When osmium trioxide difluoride (space group P2_1/c, no. 14) is calculated with r2SCAN+rVV10, the mean net atomic charge of Os from Bader analysis is 3.01 e, the mean net atomic charge of O from Bader analysis is -0.59 e and the mean net atomic charge of F from Bader analysis is -0.63 e.

When CuZrSiP (space group P4/nmm, no. 129) is calculated with DFT (r2SCAN), the mean net atomic charge of Zr from Bader analysis is 1.64 e, the mean net atomic charge of Cu from Bader analysis is 0.17 e, the mean net atomic charge of Si from Bader analysis is -0.60 e and the mean net atomic charge of P from Bader analysis is -1.20 e.

We ran DFT (r2SCAN) on Al4Ag3Sr2Si (space group P-4m2, no. 115) and found that its mean net atomic charge of Sr from Bader analysis is 1.37 e, its mean net atomic charge of Ag from Bader analysis is -1.63 e, its mean net atomic charge of Al from Bader analysis is 0.92 e and its mean net atomic charge of Si from Bader analysis is -1.53 e.

We ran DFT (r2SCAN) on Mg3ZnAl12 (space group P4/mmm) and found that its mean net atomic charge of Mg from Bader analysis is 1.55 e, its mean net atomic charge of Zn from Bader analysis is -0.50 e and its mean net atomic charge of Al from Bader analysis is -0.35 e.

We ran r2SCAN+rVV10 on Ga3YBr6 (space group P2_1/c, no. 14) and found that its mean net atomic charge of Y from Bader analysis is 2.08 e, its mean net atomic charge of Ga from Bader analysis is 0.69 e and its mean net atomic charge of Br from Bader analysis is -0.69 e.

When BiPd4Ca2Sb3 (space group P-4m2, no. 115) is calculated with DFT (r2SCAN), the mean net atomic charge of Ca from Bader analysis is 1.47 e, the mean net atomic charge of Pd from Bader analysis is -0.69 e, the mean net atomic charge of Bi from Bader analysis is 0.20 e and the mean net atomic charge of Sb from Bader analysis is -0.13 e.

We ran DFT (r2SCAN) on Ta7GdO19 (space group P-6c2, no. 188) and found that its mean net atomic charge of Gd from Bader analysis is 2.27 e, its mean net atomic charge of Ta from Bader analysis is 3.08 e and its mean net atomic charge of O from Bader analysis is -1.25 e.

We ran r2SCAN+U on Fe11MgO18 (space group P1, no. 1) and found that its mean net atomic charge of Mg from Bader analysis is 1.76 e, its mean net atomic charge of Fe from Bader analysis is 1.91 e and its mean net atomic charge of O from Bader analysis is -1.27 e.

We ran DFT (r2SCAN) on TaMgLaSrO6 (space group F-43m, no. 216) and found that its mean net atomic charge of Sr from Bader analysis is 1.63 e, its mean net atomic charge of La from Bader analysis is 2.19 e, its mean net atomic charge of Mg from Bader analysis is 1.76 e, its mean net atomic charge of Ta from Bader analysis is 2.98 e and its mean net atomic charge of O from Bader analysis is -1.43 e.

We ran DFT (r2SCAN) on Al2Cu4Ba (space group I4/mcm, no. 140) and found that its mean net atomic charge of Ba from Bader analysis is 1.14 e, its mean net atomic charge of Cu from Bader analysis is -0.80 e and its mean net atomic charge of Al from Bader analysis is 1.02 e.

When Ruddlesden–Popper Ti3Sr4O10 is calculated with DFT (r2SCAN), the mean net atomic charge of Sr from Bader analysis is 1.61 e, the mean net atomic charge of Ti from Bader analysis is 2.33 e and the mean net atomic charge of O from Bader analysis is -1.34 e.

When AlTlRb2Sb2 (space group Ibam, no. 72) is calculated with r2SCAN+rVV10, the mean net atomic charge of Rb from Bader analysis is 0.74 e, the mean net atomic charge of Tl from Bader analysis is 0.11 e, the mean net atomic charge of Al from Bader analysis is 1.54 e and the mean net atomic charge of Sb from Bader analysis is -1.57 e.

When LiMnO5P (space group P-1, no. 2) is calculated with r2SCAN+U, the mean net atomic charge of Li from Bader analysis is 0.91 e, the mean net atomic charge of Mn from Bader analysis is 2.10 e, the mean net atomic charge of P from Bader analysis is 3.88 e and the mean net atomic charge of O from Bader analysis is -1.38 e.

We ran DFT (r2SCAN) on ZnFeZr (space group Imma, no. 74) and found that its mean net atomic charge of Zr from Bader analysis is 1.23 e, its mean net atomic charge of Fe from Bader analysis is -0.59 e and its mean net atomic charge of Zn from Bader analysis is -0.64 e.

We ran DFT (r2SCAN) on pentamagnesium digallide (space group Ibam, no. 72) and found that its mean net atomic charge of Mg from Bader analysis is 1.41 e and its mean net atomic charge of Ga from Bader analysis is -3.53 e.

We ran DFT (r2SCAN) on BiNaSi2O6 (space group C2/c, no. 15) and found that its mean net atomic charge of Na from Bader analysis is 0.88 e, its mean net atomic charge of Bi from Bader analysis is 2.03 e, its mean net atomic charge of Si from Bader analysis is 3.32 e and its mean net atomic charge of O from Bader analysis is -1.59 e.

When Pd2Ge3 (space group Pnma) is calculated with DFT (r2SCAN), the mean net atomic charge of Pd from Bader analysis is -0.46 e and the mean net atomic charge of Ge from Bader analysis is 0.31 e.

When SnZnIrNi (space group F-43m, no. 216) is calculated with DFT (r2SCAN), the mean net atomic charge of Ni from Bader analysis is -0.07 e, the mean net atomic charge of Ir from Bader analysis is -1.21 e, the mean net atomic charge of Zn from Bader analysis is 0.51 e and the mean net atomic charge of Sn from Bader analysis is 0.77 e.

When Ti3MgN (space group Cmcm, no. 63) is calculated with DFT (r2SCAN), the mean net atomic charge of Mg from Bader analysis is 1.28 e, the mean net atomic charge of Ti from Bader analysis is 0.34 e and the mean net atomic charge of N from Bader analysis is -2.30 e.

We ran DFT (r2SCAN) on ZnPd2Mo (space group P4/mmm, no. 123) and found that its mean net atomic charge of Mo from Bader analysis is 0.68 e, its mean net atomic charge of Pd from Bader analysis is -0.54 e and its mean net atomic charge of Zn from Bader analysis is 0.41 e.

When Al2CuIr2FeTi2 (space group P-4m2, no. 115) is calculated with DFT (r2SCAN), the mean net atomic charge of Ti from Bader analysis is 1.47 e, the mean net atomic charge of Fe from Bader analysis is -0.50 e, the mean net atomic charge of Ir from Bader analysis is -2.85 e, the mean net atomic charge of Cu from Bader analysis is -0.55 e and the mean net atomic charge of Al from Bader analysis is 1.90 e.

When ZrFeP (space group Pnma) is calculated with DFT (r2SCAN), the mean net atomic charge of Zr from Bader analysis is 1.49 e, the mean net atomic charge of Fe from Bader analysis is 0.09 e and the mean net atomic charge of P from Bader analysis is -1.58 e.

When ordered Rb0.5K0.5CoSe2 (space group C2, no. 5) is calculated with r2SCAN+rVV10, the mean net atomic charge of Rb from Bader analysis is 0.80 e, the mean net atomic charge of K from Bader analysis is 0.83 e, the mean net atomic charge of Co from Bader analysis is 0.67 e and the mean net atomic charge of Se from Bader analysis is -0.75 e.

When Pd7O8 (space group Pm-3, no. 200) is calculated with DFT (r2SCAN), the mean net atomic charge of Pd from Bader analysis is 1.00 e and the mean net atomic charge of O from Bader analysis is -0.88 e.